Simulation summary

At the r2SCAN meta-GGA level, α-Ta5Si3 [I4/mcm] shows a G of 146 GPa and a Young's modulus of 362 GPa.

According to r2SCAN+U, Cu5MgO8 [I-4m2] has a largest local moment of 0.99 Bohr magnetons and a spontaneous magnetization of 0.00 T.

At the DFT (PBEsol) level, La3ZrO [Pm-3m] shows a G of 33 GPa and a Young's modulus of 86 GPa.

According to Boltzmann equation in the hybrid HSE06, MgZnS2 [Pna21] (temperature: 300) has an average lattice thermal conductivity at room temperature from the Boltzmann transport equation (HSE06) of 12.87 W/m·K, a κ_L along the lowest-κ_L direction (HSE06, 300 K) of 12.3 W/m·K, a HSE06 Boltzmann-transport lattice thermal conductivity anisotropy (highest/lowest direction) at room temperature of 1.09, an avg. phonon linewidth/frequency (300 K, BTE, HSE06) of 1.01 % and a wave-like tunneling fraction of κ_L at room temperature from the Boltzmann transport equation with HSE06 of 1.34 %.

At the r2SCAN+DMFT at 600 K with a fixed double counting, paramagnetic, with an assumed rate for phonons level, CrCo6Ga5 [P-3m1] (double counting: fixed, bands: r2scan, kelvin: 600) shows a dc resistivity ρ at T = 600 K (DMFT) of 175.7 μΩ cm and a S(600 K) from paramagnetic DMFT of -31 uV/K.

According to r2SCAN meta-GGA, the (010) face of VFe3Si2 [C2/m] has a surface energy of 2.3 J m⁻².

At the r2SCAN meta-GGA level, SbO2F [Cc] shows a mean atomic volume of 13 Å^3/atom.

According to r2SCAN meta-GGA, the (001) face of double perovskite Sr2YTaO6 has a surface energy of 1.2 J m⁻².

At the Eliashberg theory (on r2SCAN's linear response, with PBEsol's spin-orbit correction) level, HfTa2N [P4/nmm] shows a clean-limit coherence length (r2SCAN, with any SOC correction) of 167 nm, a λ × mean-squared phonon energy from r2SCAN (SOC correction included, if any) of 271 meV² and an ω_log (r2SCAN, with any SOC correction) of 14.2 meV.

At the r2SCAN meta-GGA level, NbTe5 [Cmcm] shows a width of the hyperbolic energy window of 0.02 eV, a chroma C* of 1, a CIELAB L* of 73, an a* of -1, a CIELAB b* of 0.0 and a smallest principal value of ħω_p of 0.87 eV.

According to r2SCAN meta-GGA, Ag2GeSeS2 [Cmc21] has a mean atomic volume of 24 Å^3/atom.

According to r2SCAN+rVV10, Mg3Bi2Te [C2/m] has a mean atomic volume of 27 Å^3/atom.